Sc4Pd2AgIn [R-3m] / r²SCAN / unit cell dimension a: 4.788 angstrom / c lattice constant: 23.53 angstrom
ScAuIn [P6₃/mmc] / r²SCAN / unit cell dimension a: 4.812 angstrom / c lattice constant: 6.035 angstrom / density: 9.789 g/cc / mean nearest-neighbor separation: 2.858 angstrom / shortest interatomic contact: 2.778 angstrom